DFT results

surface reaction MoO(NH)Cl(ads) → MoO(HCl)N(ads) on Mo/N-terminated β-Mo2N(001)
functional: RPBE//rev-vdW-DF2
activation barrier from the adsorbed reactant: 2.47 eV

Rh(PF3)4* dissociation into Rh(PF3)3* and PF3* on the Al/Rh-terminated RhAl(110) surface
functional: r2SCAN+rVV10//rev-vdW-DF2
remark: the same calculation in rev-vdW-DF2 missed its lab check; the saddle has no imaginary mode on a rigid slab; the top lies below the separated reactants or products
activation barrier from the adsorbed reactant: -0.01 eV

reaction iPr-amd* → CH3CH(CH3)NC(CH2)NCH(CH3)CH3* + H* on Si-terminated NiSi2(111), iPr-amd: N,N'-diisopropylacetamidinate
functional: rev-vdW-DF2
remark: this method missed its lab check
activation barrier from the adsorbed reactant: 0.87 eV

SiH2Cl* → SiH2* + Cl* on the Si-terminated tetragonal WSi2(112) surface
functional: RPBE//rev-vdW-DF2
activation barrier from the adsorbed reactant: 0.64 eV

reaction Al(CH3)2Cl* → Al(CH3)2* + Cl* on Al-terminated θ-CuAl2(001) precovered with 2.2 acac per nm², 1.83 nm² cell, acac: acetylacetonate
functional: RPBE//rev-vdW-DF2
remark: the surface itself rearranges; the layer has a lower arrangement that the search missed; the saddle has no imaginary mode on a rigid slab; the reactant is unbound in this method, so this means little
activation barrier from the adsorbed reactant: 0.98 eV

CH2C(C)CCHCHC* → CCHCHC* + CH2CC* on Ru(0001)
functional: RPBE//rev-vdW-DF2
activation barrier from the adsorbed reactant: 0.55 eV

H-transfer step from adsorbed CH2NH to the Cu(111) surface, CH2NH* → CH2N* + H*
functional: rev-vdW-DF2
remark: this method missed its lab check
activation barrier from the adsorbed reactant: 1.31 eV
energy of the transition state relative to the gas-phase reactant: 0.57 eV

surface reaction CH3NH(ad) → CH3(ad) + NH(ad) on Si-terminated TiSi2(021) (C49 phase, axis order a < c < b)
functional: r2SCAN+rVV10//rev-vdW-DF2
remark: the same calculation in rev-vdW-DF2 missed its lab check
activation barrier from the adsorbed reactant: 2.46 eV

the reaction HCO* → CH* + O* on Si-terminated IrSi(011) (axes b < a < c)
functional: r2SCAN+rVV10//rev-vdW-DF2
remark: the same calculation in rev-vdW-DF2 missed its lab check
activation barrier from the adsorbed reactant: 1.46 eV

the reaction CHC(C)O* → CCO* + CH* on Rh(211)
functional: rev-vdW-DF2
remark: this method missed its lab check
activation barrier from the adsorbed reactant: 0.91 eV

H-transfer step from adsorbed CH2CHCCH2 to the Ir(111) surface, CH2CHCCH2* → CH2CCHCH* + H*
functional: optB88-vdW//rev-vdW-DF2
remark: the same calculation in rev-vdW-DF2 missed its lab check
activation barrier from the adsorbed reactant: 0.74 eV

reaction Al(CH3CH(CH2)CH3)(CH3CH(CH3)O)* → Al(CH3CH(CH2)CH3)* + CH3CH(CH3)O* on Al-terminated Al3Ti(110)
functional: RPBE//rev-vdW-DF2
remark: the saddle has no imaginary mode on a rigid slab
activation barrier from the adsorbed reactant: 0.77 eV

reaction AlH2(iPr-amd)* → AlH(iPr-amd)* + H* on Co(0001), iPr-amd: N,N'-diisopropylacetamidinate
functional: RPBE//rev-vdW-DF2
remark: the top lies below the separated reactants or products
activation barrier from the adsorbed reactant: -0.01 eV
energy of the transition state relative to the gas-phase reactant: -0.10 eV

the reaction CH3CHCHC* → CH2CHCHC* + H* on Si-terminated CoSi2(111)
functional: rev-vdW-DF2
remark: this method missed its lab check
activation barrier from the adsorbed reactant: 1.20 eV

reaction AlH2(CH3CH(CH3)O)* → AlH2* + CH3CH(CH3)O* on Al-terminated γ-TiAl(110)
functional: RPBE//rev-vdW-DF2
activation barrier from the adsorbed reactant: 0.67 eV
energy of the transition state relative to the gas-phase reactant: -0.94 eV

the reaction MoOI3* → MoOI2* + I* on Mo(321)
functional: r2SCAN+rVV10//rev-vdW-DF2
remark: the same calculation in rev-vdW-DF2 missed its lab check; a pose with a barely broken bond is lower; the barrier may be too low, as DFT didn't follow the whole path
activation barrier from the adsorbed reactant: 0.03 eV